Computed values

HSE06 run on diamond-cubic Ge in Fd-3m, #227, point defect W_Ge, at the measured lattice, charge 0, spin 1, about Td symmetry, nucleus: Ge with 3 Ge at 2.45 Å and 1 W at 2.48 Å, 2.48 Å from the atom with the most spin, mean of 4 alike (remark: the isotropic part lacks core polarization) finished: ⁷³Ge A-tensor principal component with the smallest absolute value = 15.6 MHz, germanium-73 hyperfine tensor eigenvalue with the middle absolute value = 15.6 MHz, germanium-73 hyperfine interaction along the principal axis of strongest coupling = 17.9 MHz